Calculated properties

crystal & case & functional & remark & ΔEB(O 1s) with respect to the pristine-film O average [eV] \\
\hline
amorphous InGaZnO4 & O atom (neighbours Ga at 1.85 Å (which has 4 O), Zn at 2.05 Å (4 O), In at 2.20 Å (5 O), Zn at 2.26 Å (4 O); 2.93 Å from the defect) at an O vacancy holding one H (charge +1; as H on metal; the missing O was bonded to 2 Ga and 1 Zn; nearest metals Ga at 1.9 Å, Zn at 2.4 Å, Ga at 2.9 Å, Ga at 3.0 Å and In at 3.5 Å) & HSE06 ΔSCF on r²SCAN geometries & not checked against measurements; a learned potential made the glass; without the cell's charged background, about 0.2 eV higher per unit of positive charge & 0.53 \\